Q: What does DFT (r2SCAN) give for copper (space group Fm-3m, cubic) (tensile loading in the [211] direction, uniaxial stress state) (remark: past the first instability in r2SCAN)?
A: The shortest Cu-Cu distance (among the unstrained crystal's neighbours, at the highest stress) is 2.44 Å and the longest Cu-Cu distance (among the unstrained crystal's neighbours, at the highest stress) is 2.89 Å.